Simulation summary

Nd₅Bi₃ (#193) by r2SCAN+rVV10 → mass per unit volume 8.85 g/cc, formation energy with respect to competing phases -23 meV atom⁻¹, electronic DOS g(E_F) 0.81 per eV per atom
ZnIn₄ON₄ (#36) by r2SCAN+rVV10 → mass per unit volume 6.73 g/cc, formation energy with respect to competing phases 26 meV atom⁻¹, cohesive energy 3.86 eV/atom
Hf₅C₄Cl₂ (#164) by r2SCAN → mass per unit volume 10.10 g/cc, formation energy with respect to competing phases 22 meV atom⁻¹, cohesive energy 7.24 eV/atom, electronic DOS g(E_F) 0.51 per eV per atom
Cs2Au3 (Immm) by r2SCAN+rVV10 → mass per unit volume 9.27 g/cc, formation energy with respect to competing phases -16 meV atom⁻¹, cohesive energy 2.89 eV/atom, electronic DOS g(E_F) 0.20 per eV per atom
Rb4Zn6Ga4SiBi12 (I-43m) by r2SCAN → mass per unit volume 7.14 g/cc, cohesive energy 2.22 eV/atom
Hg₄Ga₂Te₆IBr (#6) by r2SCAN+rVV10 → mass per unit volume 6.60 g/cc, formation energy with respect to competing phases 29 meV atom⁻¹, cohesive energy 2.25 eV/atom
Sc4ZrN4 (I4/m) by r2SCAN → mass per unit volume 4.67 g/cc, formation energy with respect to competing phases 52 meV atom⁻¹, cohesive energy 6.44 eV/atom, electronic DOS g(E_F) 0.27 per eV per atom
ZrTeO4 (C2/c) by r2SCAN → mass per unit volume 6.44 g/cc, formation energy with respect to competing phases 190 meV atom⁻¹, cohesive energy 5.44 eV/atom
CaLa5 (P-3m1) by r2SCAN → mass per unit volume 5.17 g/cc, cohesive energy 3.61 eV/atom, electronic DOS g(E_F) 1.36 per eV per atom
Hf₃ZrB₄ (#25) by r2SCAN → mass per unit volume 10.64 g/cc, formation energy with respect to competing phases 44 meV atom⁻¹, cohesive energy 6.98 eV/atom, electronic DOS g(E_F) 0.48 per eV per atom
NaSc4B4O2N (P-3m1) by r2SCAN → mass per unit volume 3.74 g/cc, formation energy with respect to competing phases 15 meV atom⁻¹, cohesive energy 6.21 eV/atom, electronic DOS g(E_F) 0.16 per eV per atom
LiCaO (#123) by r2SCAN → mass per unit volume 2.22 g/cc, cohesive energy 4.08 eV/atom, electronic DOS g(E_F) 0.175 per eV per atom
PbO2 (I4/m) by r2SCAN → mass per unit volume 7.49 g/cc, formation energy with respect to competing phases 76 meV atom⁻¹, cohesive energy 3.72 eV/atom; vs lab value: PbO2 (P42/mnm): cohesive energy = 970.7 kJ/mol (298 K); PbO2 (tetragonal, P42/mnm): density = 9.38 g/cm³
CaZnO₂ (#166) by r2SCAN → mass per unit volume 4.94 g/cc, formation energy with respect to competing phases 102 meV atom⁻¹, cohesive energy 4.63 eV/atom
WSi2 (Cccm) by r2SCAN → mass per unit volume 9.93 g/cc, cohesive energy 6.04 eV/atom, electronic DOS g(E_F) 0.032 per eV per atom; vs lab value: WSi2 (tetragonal MoSi2 type, I4/mmm): density = 9.88 g/cm³
Cs₂GeSbOS₃I (#4) by r2SCAN+rVV10 → mass per unit volume 4.11 g/cc, cohesive energy 3.58 eV/atom
Na₂NbN₂ (#166) by r2SCAN+rVV10 → mass per unit volume 3.64 g/cc, formation energy with respect to competing phases 69 meV atom⁻¹, cohesive energy 4.49 eV/atom, electronic DOS g(E_F) 0.28 per eV per atom
ErHgSn (P63/mmc) by r2SCAN → mass per unit volume 10.64 g/cc, formation energy with respect to competing phases 15 meV atom⁻¹, electronic DOS g(E_F) 0.12 per eV per atom
Sr₆PbFe₄O₁₀Cl₆ (#115) by r2SCAN+U → mass per unit volume 4.48 g/cc, formation energy with respect to competing phases 39 meV atom⁻¹
Zr₃NbN₄ (#166) by r2SCAN → mass per unit volume 7.50 g/cc, formation energy with respect to competing phases 66 meV atom⁻¹, electronic DOS g(E_F) 0.35 per eV per atom
RuSe (#194) by r2SCAN → mass per unit volume 9.07 g/cc, formation energy with respect to competing phases 369 meV atom⁻¹, cohesive energy 4.44 eV/atom, electronic DOS g(E_F) 0.66 per eV per atom
Ca₂PrAs₂Br (#164) by r2SCAN+rVV10 → mass per unit volume 4.47 g/cc, formation energy with respect to competing phases 20 meV atom⁻¹
α-magnesium dihydride by r2SCAN → mass per unit volume 1.45 g/cc, formation energy with respect to competing phases -265 meV atom⁻¹, cohesive energy 2.39 eV/atom; vs lab value: density = 1.45 g/cm³ (tetragonal, 298 K), cohesive energy = 658.3 kJ/mol (298.15 K, atomisation enthalpy at 298 K)
LaAu2Zn3 (P6/mmm) by r2SCAN → mass per unit volume 10.52 g/cc, formation energy with respect to competing phases 4 meV atom⁻¹, cohesive energy 3.06 eV/atom, electronic DOS g(E_F) 0.52 per eV per atom
B1 holmium monosulfide by r2SCAN → mass per unit volume 7.98 g/cc, formation energy with respect to competing phases -27 meV atom⁻¹, electronic DOS g(E_F) 0.42 per eV per atom
KBa11Ru4H24O3F (Pm) by r2SCAN → mass per unit volume 5.28 g/cc, formation energy with respect to competing phases 36 meV atom⁻¹, cohesive energy 3.61 eV/atom
V6IrSi (Pm-3) by r2SCAN → mass per unit volume 8.31 g/cc, formation energy with respect to competing phases 19 meV atom⁻¹, cohesive energy 5.49 eV/atom, electronic DOS g(E_F) 1.04 per eV per atom
AgBiO₂ (#166) by optB86b-vdW → mass per unit volume 7.83 g/cc, formation energy with respect to competing phases 77 meV atom⁻¹
Sm₂V₂O₇ (#227) by r2SCAN+U → mass per unit volume 6.55 g/cc, formation energy with respect to competing phases 81 meV atom⁻¹
CuMgPtO4 (P2/m) by r2SCAN+rVV10 → mass per unit volume 7.91 g/cc, cohesive energy 4.47 eV/atom
MgAl₂Se₄ (#166) by r2SCAN+rVV10 → mass per unit volume 3.91 g/cc, formation energy with respect to competing phases 21 meV atom⁻¹, cohesive energy 4.00 eV/atom
copper antimony ditelluride (#166) by r2SCAN → mass per unit volume 6.34 g/cc, cohesive energy 2.82 eV/atom